Calculations on Zr4GeO10 (#71) with r2SCAN (remark: doubtful) yield an average electron effective mass of 1.12 m0.
With PBEsol, we obtain for HfGeSiO6 (P2) an average electron effective mass of 0.88 m0.
Calculations on NbScCa2O6 (#123) (with the lattice vectors of Sr2ScNbO6) with rSCAN (remark: doubtful) yield an average electron effective mass of 0.45 m0.
Calculations on alpha-Fe2O3 (#167) ((0001) plane strained biaxially by +1.5%) with r2SCAN (remark: doubtful: the run may have ended in a false, metastable or unconverged electronic or spin state) yield an average electron effective mass of 3.43 m0.
With vdW-DF, we obtain for Cs2TiBrI5 (I4mm) (remark: doubtful) an average electron effective mass of 1.58 m0.
With PBEsol, we obtain for InLiO2 (#166) an average electron effective mass of 0.32 m0.
Calculations on InCsCl4 (#137) ((001) plane strained biaxially by -1.5%) with PBEsol yield an average electron effective mass of 0.58 m0.
Calculations on TaLi2AsO6 (#146) with PBEsol yield an average electron effective mass of 0.73 m0.
Calculations on GeSiO4 (#13) ((001) plane strained biaxially by +1%) with r2SCAN yield an average electron effective mass of 0.32 m0.
Calculations on K2LiVS4 (Fddd) (+1% biaxial strain in the (001) plane) with LDA yield an average electron effective mass of 1.41 m0.
Calculations on La2GeSiO7 (Cm) with WC yield an average electron effective mass of 0.55 m0.
With PBE, we obtain for alpha-PbCsBr3 (ε_[111] = -0.8%, uniaxial) an average electron effective mass of 0.23 m0.
With PBE, we obtain for Cu2Cd3P10 (R3m) (+1% uniaxial strain along [1-100], other dimensions held) (remark: doubtful) an average electron effective mass of 0.23 m0.
With LDA, we obtain for ScCu2InO4 (C2/m) an average electron effective mass of 0.49 m0.
Calculations on Pb7S4Se3 (#166) (ε_[0001] = +0.75%, uniaxial) with PBE yield an average electron effective mass of 0.15 m0.
Calculations on AlGaO3 (#8) (under +1.2% shear between [001] and [010]) with LDA yield an average electron effective mass of 0.30 m0.
With PBE+D3(BJ), we obtain for MoWO4 (#8) (at 3 gigapascals) (remark: doubtful) an average electron effective mass of 0.64 m0.
Calculations on a sheet of CuAuO4Br2 with PBEsol yield an average electron effective mass of 1.52 m0.
Calculations on GaInO3 (#148) ((0001) plane strained biaxially by -2.4%) with PBE yield an average electron effective mass of 0.20 m0.
Calculations on V3MnNa2O8 (#146) with PBE (remark: not the ground state; doubtful: the gap is so narrow that the bands may be inverted) yield an average electron effective mass of 3.46 m0.
Calculations on SnLi8O6 (#148) with PBE yield an average electron effective mass of 0.60 m0.
Calculations on rock-salt SrTe (Fm-3m) (+1.6% biaxial strain in the (001) plane, other dimensions held) with LDA (remark: doubtful) yield an average electron effective mass of 0.34 m0.
With PBE, we obtain for Hf2ZrTiO8 (Cm) (-3% biaxial strain in the (010) plane, other dimensions held) an average electron effective mass of 0.88 m0.
Calculations on NbTaO5 (#26) ((001) plane strained biaxially by -0.75%) with PBEsol yield an average electron effective mass of 0.73 m0.